Simulation summary

amorphous Al2O3 on amorphous InGa3Zn2O8, mean line of the regular O atoms inside the amorphous Al2O3 in a stack | PBEsol on HSE06 geometries (remark: one small model of the interface) | σ of the initial-state O 1s core-level shifts over atoms: 0.45 eV
I dissociation step SiI3OC(CH3)(CHC(CH3)(O))(ad) → SiI2OC(CH3)(CHC(CH3)(O))(ad) + I(ad) on the Si-terminated PtSi(011) slab (bulk cell with b < a < c) | harmonic transition-state theory on r²SCAN+rVV10//rev-vdW-DF2 (remark: the same calculation in rev-vdW-DF2 missed its lab check on barriers; the barrier may be too low, as DFT didn't follow the whole path) | log10 of the reverse rate constant in s⁻¹ at 300 °C, per site at unit coverages: -3.0 | log₁₀ of the surface reaction probability per collision from the gas phase at 300 °C: 0.0
(101) face of alpha-cristobalite SiO2 carrying 4.9 hydroxyls per square nanometre as single silanols, C atom (in C6H20HfLaN3O2; bonded to 3 H, N and La) of the adsorbed product of the step La-O-H* + Hf(NMe2)4 → La-O-Hf(NMe2)3* + HNMe2 (earlier: LaCp3 binds at O-H and loses Cp as CpH, then H2O replaces the grafted group's Cp with OH, releasing CpH (twice)), adsorbed at an areal density of 0.61/nm² | PBEsol ΔSCF on r²SCAN+rVV10 geometries (remark: its lab check passed, but had no case like this; the product may have lower forms; less sure, as electrons probably drifted into a level that the hole pulls down) | carbon 1s ionisation energy referred to the adsorbate-free surface's vacuum level after calibration against a single measured line: 291.65 eV
gas-phase DEA reaction WF5 + e⁻ → WF4 + F⁻ | PBE0-D3(BJ)//ωB97X-D3(BJ) (remark: not checked against measurements) | thermodynamic threshold energy at 0 K: 1.47 eV
amorphous Al2O3 with a surface fluorine density of 7.2 nm⁻², C atom (bonded to H and 2 C; one of 3 alike) of intact adsorbed pyridine, adsorbed at an areal density of 0.90/nm² | r²SCAN on r²SCAN+rVV10 geometries (remark: one small patch, and a learned potential made the glass; the surface is metastable, as it has a lower form) | Q_Bader of C (ground state): -0.05 e | Bader charge of C with the core hole (hole charge included): -1.24 e | number of electrons gained by the adsorbate on core-hole formation from Bader analysis, which overestimates the charge transfer: 0.08 | range (max − min) of C 1s shifts over like atoms in the initial-state approximation: 0.38 eV
hafnium oxide (HfO2) (Pca2_1), H interstitial (H_i), charge state +1, C1 symmetry | RPBE at r²SCAN's lattice | length of the defect's H-O bond: 0.980 angstrom | H···O distance from the defect H atom to the nearest acceptor it points toward: 1.952 angstrom
bcc Mo(110) with one adsorbed Cl atom per cell, 112 Å² surface cell | r²SCAN + Boltzmann transport (remark: this method missed its lab check) | diffuse scattering fraction 1 - p (0 for specular scattering): 0.288 | surface-scattering contribution to the resistivity–thickness product per surface, thick-film limit, averaged over current directions: 3.04 μΩ cm nm | Δρ·d per surface, thick-film limit, I ∥ [001]: 3.43 μΩ cm nm | Δρ·d per surface, thick-film limit, I ∥ [1-10]: 2.65 μΩ cm nm | diffuse scattering cross section per defect: 20.5 Å² | rise in ρd above the clean-surface value, normalised to one defect per nm²: 2.16 μΩ cm nm
β-Si3N4(0001) with 6.0 NH2 and 6.0 NH per nm², Si atom (in Cl4Si2; bonded to 3 Cl and Si, and to N of the surface) of the adsorbed product of the step N-H* + N-Si(SiCl3)Cl2* → (N)2Si(SiCl3)Cl* + HCl (earlier: Si2Cl6 binds at N-H and loses Cl as HCl; SiCl3 = trichlorosilyl), coverage 0.67 per nm² | r²SCAN ΔSCF on r²SCAN+rVV10 geometries (remark: not checked against measurements; the product may have lower forms) | Si 2p3/2 XPS chemical shift referenced to the Si atom bonded to Si and 3 Cl in the free Si2Cl6 molecule: -3.13 eV | initial-state Si 2p3/2 CLS vs. Si with 3 Cl and one Si as nearest neighbors in Si2Cl6 vapor: -2.03 eV | ΔBE_final-state(Si 2p3/2) vs. Si bonded to 3 Cl and Si in Si2Cl6(g): -1.10 eV
ZB indium arsenide, As-site N (NAs), neutral charge state | r²SCAN + T-matrix and Boltzmann transport (remark: this method missed its lab check; the host's gap nearly or wholly closes in this functional) | 300 K lattice thermal conductivity at a defect density of 1E17 cm-3: 24.2 W/m·K | kL (300 K, defect conc. 1e18 cm⁻³): 24.1 W/m·K | phononic thermal conductivity at room temperature with 1 × 10¹⁹ defects per cubic centimetre: 23.2 W/m·K | κ_latt(300 K) at a defect concentration of 1×10²⁰ cm⁻³: 18.2 W/m·K | kL (300 K, defect conc. 1e21 cm⁻³): 9.64 W/m·K
HfZrO4 (Pc), Cu on Hf's site, polar orthorhombic phase, Hf and Zr in alternate (001) planes, charge -3 | r²SCAN (remark: such values missed their lab check) | initial-state ΔEB(O 1s), defective minus perfect crystal, for a single atom 3.1 Å from the defect centre (lower signed value of 2 site types there): -1.06 eV | O 1s BE shift vs. defect-free bulk in the initial-state approximation (single atom 3.1 Å from the defect centre, higher-valued of 2 environments at this distance): -0.88 eV | initial-state O 1s core-level binding energy shift relative to the pristine crystal for an atom 3.3 Å from the defect center: -0.31 eV | initial-state O 1s core-level binding energy shift relative to the pristine crystal for an atom 3.5 Å from the defect center: -0.37 eV
the gas-phase ion-pair formation e⁻ + InF3(C2H4) → InF3⁻ + C2H4⁺ + e⁻ | PBE0-D3(BJ)//ωB97X-D3(BJ) (remark: not checked against measurements) | thermodynamic threshold energy at 0 K: 8.48 eV
Ni substituting for Al at the Σ5 (210)[001] symmetric tilt grain boundary in CsCl-type NiAl, 1.36 solute atoms per nm² | r²SCAN + Landauer transport (remark: this method missed its lab check on pure metals' clean boundaries; may not be converged) | ΔγGB (specific resistance change from the clean GB): 0.054 fΩ m² | areal resistance: 0.871 fΩ m² | mean probability of electron backscattering at the interface: 47.0 % | conductance per area from the Landauer formula: 0.5395 ×10¹⁵ S/m²
bare TiN(100), N atom (bonded to N) of intact adsorbed N2, coverage 0.86 per nm² | r²SCAN+rVV10 | N-N bond distance: 1.11 angstrom | height above the topmost non-hydrogen atom of the adsorbate-free surface: 3.2 angstrom
clean Ru(0001) surface, reaction [C6H5N]H* + Ta(NMe2)5 → [C6H5N]Ta(NMe2)4* + HNMe2 (Ta(NMe2)5 = pentakis(dimethylamido)tantalum) at a full inhibitor layer of aniline (bound by aniline → C6H6N* + ½ H2; 1.9 per nm²), lateral cell area: 1.57 nm² | r²SCAN+rVV10 (remark: not checked against measurements) | transition-state energy relative to the separated reactants: 0.06 eV | activation energy Ea referenced to the adsorbed state: 1.21 eV | reaction energy from the separated reactants to the adsorbed products: -0.57 eV | ΔE_rxn (separated reactants → separated products): -0.47 eV
m-ZrO2 (001) slab in vacuum (P21/c, 2 cation layers), 2 O per face in a 27 Å² surface unit cell, each replaced with 2 F | r²SCAN+rVV10 (remark: not checked against measurements; the k-mesh can miss a band edge) | average ionization potential of the two surfaces: 9.86 eV | electron affinity averaged over both surfaces: 4.87 eV | theoretical energy band gap (counting any surface states): 4.99 eV
formation of AlH* and Me-amd* from AlH(Me-amd)* on the CoAl(110) surface terminated by aluminum and cobalt, Me-amd: N,N'-dimethylacetamidinate | harmonic transition-state theory on RPBE//rev-vdW-DF2 | log10(k1/s⁻¹), forward step, T = 200 °C: -9.4 | log10(k1/s⁻¹), forward step, T = 300 °C: -5.9 | log10(k1/s⁻¹), forward step, T = 400 °C: -3.5 | log10 of the reverse rate constant in s⁻¹ at 300 °C, per site at unit coverages: 8.2
gaseous SiCl2(CO), name: carbonyldichlorosilicon | ωB97M-V//ωB97X-D3(BJ) | C 2p character of the excess-electron orbital in the relaxed anion: 39 % | Si 3p character of the excess-electron orbital in the relaxed anion: 21 % | O 2p character of the excess-electron orbital in the relaxed anion: 20 % | C 2s character of the excess-electron orbital in the relaxed anion: 4 % | proportion of the added electron's orbital lying outside the occupied shells of the free atoms at the optimized anion geometry: 9 % | root-mean-square (RMS) radius of the orbital occupied by the extra electron in the geometry-optimized anion: 2.0 angstrom
ZnInGaO4 (R3m), Ge on In's site, ordered model, charge +1, no free-carrier scattering, 1e20 defects/cm³, averaged over directions | HSE06 (partly with r²SCAN force constants) + T-matrix and Boltzmann transport (remark: the same calculation in r2SCAN missed its lab check on dopants that give free carriers; the defect's scattering is probably a little low; the real, disordered material conducts heat much less well) | lattice thermal conductivity (LTC) at T = 200 K: 39.7 W/m·K | lattice thermal conductivity (LTC) at T = 400 K: 16.8 W/m·K | lattice thermal conductivity (LTC) at T = 600 K: 10.6 W/m·K
gaseous methoxo(methyl)bis(methylcyclopentadienyl)zirconium (Zr(MeCp)2Me(OMe)), Zr atom (bonded to O and 11 C), one molecule in free space | RPBE ΔSCF on r²SCAN+rVV10 geometries (remark: its lab check passed, but lacked some of these elements; its calibration, in a metal, may not carry over; less sure for a transition metal in a compound) | EB(Zr 3d5/2) (E_vac = 0, calibrated to one experimental line): 185.59 eV
Si(111) with every top Si atom bearing a single H, etch step (*Si)Si(OH)3 + OH(g) → *Si• + Si(OH)4(g) (OH• breaking the last Si-Si back bond; once the site has reacted with 2 H2O), lateral cell area of 1.15 nm² | r²SCAN+rVV10 (remark: this method missed its lab check on barriers; its electronic state is in doubt; no saddle was found; semilocal DFT tends to lower or remove radicals' barriers) | effective barrier including desorption, defined as the largest rise from any state to a later state: 0.44 eV
amorphous 4:1:1 indium-gallium-zinc oxide, O atom (neighbours Ga at 1.79 Å (which has 4 O), In at 2.09 Å (5 O), In at 2.10 Å (6 O)), quenched, defect-free, sample ID 2, 1 eV broadening applied, energy calibrant: measured ZnO peak | LAK with a full core hole on r²SCAN geometries (remark: such values missed their lab check; a learned potential made the glass) | O K-edge XANES onset energy at σ = 0.25 Mb: 532.11 eV | absorption-weighted mean photon energy ⟨E⟩ at the O K edge from 528 to 548 eV: 538.83 eV | 1st peak energy in O K-XANES (of 2 peaks): 534.0 eV | O K-edge absorption peak energy (2nd of 2 peaks): 544.2 eV
ionizing collision of an electron with a free CHCl2I molecule producing CHCl2 + I⁺ + 2e | CCSD(T)//ωB97X-D3(BJ) | thermodynamic threshold energy at 0 K: 12.11 eV
InP(110) at zero adsorbate coverage, etch step NF3(g) → F (on 1 In) + NF2 (on 1 P) (NF3 breaking its N-F bond), lateral cell area of 1.47 nm² | r²SCAN+rVV10 | net Bader charge on the reacting In atom at the saddle point: 1.00 e | net Bader charge on the reacting P atom at the saddle point: -0.82 e | net Bader charge on the reacting N atom at the saddle point: 0.83 e | net Bader charge on the reacting F atom at the saddle point: -0.42 e
the gas-phase dissociative electron attachment e⁻ + GeH(OH)2 → Ge(OH)2⁻ + H | r²SCAN-D4//ωB97X-D3(BJ) (remark: not checked against measurements) | thermodynamic threshold energy at 0 K: 1.02 eV
single bismuth adatom on suspended monolayer TiS2 (1T polytype) without defects | r²SCAN+rVV10 (remark: this method missed its lab check) | E_bind at the most favourable binding site, free-atom reference, positive when bound: 1.29 eV | transition-state energy relative to the isolated atom, for passage through the sheet: 2.50 eV | energy relative to bulk Bi at its deepest site: 1.25 eV | energy relative to bulk Bi at the transition state for passing through: 5.05 eV
clean Cu(100) surface, etch step SF6(g) → 2 F (each on 2 Cu) + SF4 (on 1 Cu), where the SF4 is held only through its F, with no bond from its S to the surface (SF6 breaking its S-F bond), lateral cell area of 1.01 nm² | rev-vdW-DF2//r²SCAN+rVV10 (remark: not checked against measurements) | adsorption energy E_ads prior to reaction, with negative values for exothermic adsorption: -0.16 eV | reaction energy relative to the separated reactants: -2.48 eV
(001) silicon with HfO2 over a nitrogen-containing SiO2 interlayer, O atom (bonded to 2 Si at 1.65 to 1.67 Å with an angle of 145°; 3.5 Å from the defect's centre; 1.2 Å into the amorphous SiO2 from the Si/SiO2 interface at the channel's lower face) at a Si dangling bond (backed by three Si) (charge +1; 0.8 Å into the Si from the Si/SiO2 interface at the channel's lower face) in a stack | HSE06 (remark: one small model of the interface) | IAO partial charge on O in the ground state: -0.88 e
surface reaction CH3C(ads) + O(ads) → CH2C(ads) + OH(ads) on Pt(111) | optB88-vdW//rev-vdW-DF2 (remark: the same calculation in rev-vdW-DF2 missed its lab check) | activation barrier from reactants adsorbed at infinite separation: 1.56 eV
the intermediate in the aqueous oxidation of the Si-H bond of SiH(SiH3)2-H (a cluster model of silicon) by H2O2, 3 further explicit waters, etchant at 1 mol/L, multistep oxidation; at this point: adduct | ωB97M-V/SMD//B3LYP-D4 | Wiberg bond index of the Si–H bond to the leaving group: 0.89 | q_IAO(central Si): 0.41 e | partial charge on the leaving hydrogen from intrinsic atomic orbital analysis: -0.17 e | Wiberg bond order of the new Si–O bond: 0.28
gas-phase reaction Hf(tBu)Cl3 → HfCl3 + tBu | PBE0-D3(BJ) (remark: not checked against measurements) | bond strength as the dissociation enthalpy at T = 298 K: 265.3 kJ/mol | ΔrS(298 K, 1 bar): 189 J/(mol K)
2×1-reconstructed Ge(100) with both atoms of each dimer terminated by one H apiece, reaction Ge-H* + BuSH → Ge-SBu* + H2 (BuSH = butanethiol), 10 Pa gas pressure, 1.28 nm² cell | transition-state theory on r²SCAN+rVV10 (remark: this method missed its lab check on sticking probabilities) | activation energy of the reaction from the adsorbed state, from the local Arrhenius slope at 250 °C: 1.57 eV | base-10 logarithm of the Arrhenius A factor for reaction from the adsorbed precursor state in s⁻¹ at 250 °C: 12.2 | log10[k(250 °C)/s⁻¹] for the adsorbed precursor state reacting: -2.9 | log10 of the reverse rate constant in s⁻¹ at 250 °C: -8.2 | lg of the reactive collision probability at the surface at 250 °C: -16.8
monoclinic (P21/c) Hf0.5Zr0.5O2 with Sr on 3.12% of the cation sites and compensating vacancies on 1.56% of the O sites, clamped to the polar phase's (111) plane at +3% biaxial strain, in its own lowest orientation, one quasi-random Zr16Hf15SrO63 cell | r²SCAN+rVV10 (remark: not checked against measurements) | shortest axis of the pseudocubic unit cell: 4.991 angstrom | intermediate pseudo-cubic cell parameter: 5.161 angstrom | max(apc, bpc, cpc): 5.350 angstrom